[HISS] trigonal HfV3In2C2 (P3m1, trigonal), titanium substitutional on vanadium (site 3 of 3), 1 in 12: near-Fermi-level density of states (DOS, window half-width ≈ 0.4 eV) = 0.381 states/eV per atom
[LDA (VWN)] cubic In3Sn (Pm-3m, cubic), (111) facet, 13.6 Å film (remark: doubtful): near-Fermi-level density of states (DOS, window half-width ≈ 0.2 eV) = 0.552 states/eV per atom
[r2SCAN] tetragonal FeCoGa (I4mm, tetragonal), (100) facet, 5.7 Å film: surface energy σ = 1.90 J m⁻²
[optB86b-vdW] monoclinic Ge5Si2 (Cm, monoclinic), arsenic substitutional on silicon (site 3 of 4), 1 in 12 (remark: doubtful: it includes the strain energy of another functional's geometry): energy of substitution = 0.60 eV
[HSE06] Sc4InBiN2 (P-6m2): calculated band gap = 0.00 eV
[HSE06] triclinic NaPSe3 (P-1, triclinic), (100) facet, 11.8 Å film: calculated band gap = 2.32 eV
[PBEsol] monoclinic KAsF6 (C2/m, monoclinic), (001) facet, 12.6 Å film: calculated band gap = 5.49 eV
[PBEsol] tetragonal VMoFe2 (P4/mmm, tetragonal), (110) facet, 7.7 Å film: ⟨dNN⟩ = 2.392 angstrom, film thickness (nucleus to nucleus) = 6.151 angstrom, shortest interatomic distance d_min = 2.276 angstrom
[LDA] tetragonal Fe2Ir3Zn (P4/mmm, tetragonal), (110) facet, 7.6 Å film: magnetic moment per atom = 0.76 μB/atom
[PBEsol+SOC] trigonal K2NaAg3C6N6 (P-31m, trigonal), neutral nitrogen vacancy defect, 36-atom cell: net spin magnetisation per cell = 2.997 μ_B, maximum magnitude of the site-projected orbital moment = 0.002 μ_B
[HSE06] stannite CuZn2InS4, cadmium substitutional on zinc, 25% Cd: calculated largest eigenvalue gap in the neighborhood of the Fermi level = 1.911 eV, calculated HOMO-LUMO energy gap ΔEHL = 1.911 eV
[TASK] monoclinic FrGaS2 (C2/c, monoclinic), (001) facet, 10.9 Å film: IP = 5.40 eV
[HSE06] CsScS2 (R-3m), Ti substituting for Sc, 1 in 7: calculated HOMO-LUMO energy gap ΔEHL = 2.019 eV, net spin magnetisation per cell = 1 μ_B, maximum atom-resolved spin moment = 0.889 μ_B
[r2SCAN] trigonal TaWCo4 (P-3m1, trigonal): near-Fermi-level density of states (DOS, window half-width ≈ 0.4 eV) = 1.383 states/eV per atom
[HSE06] tetragonal Ca4Sn2N (I4_1/amd, tetragonal), oxygen substitutional on nitrogen, 1 in 4: near-Fermi-level density of states (DOS, window half-width ≈ 0.4 eV) = 0.392 states/eV per atom
[PET-OMAD-S (machine-learned potential)] tetragonal Ru4CuAl5 (P4/mmm, tetragonal): elastic modulus C44 = 108.8 GPa, Poisson's ratio (Voigt–Reuss–Hill average) = 0.279, polycrystalline longitudinal sound velocity = 6.364 km s⁻¹, polycrystalline shear wave velocity = 3.522 km s⁻¹, elastic Debye temperature θD = 495.6 K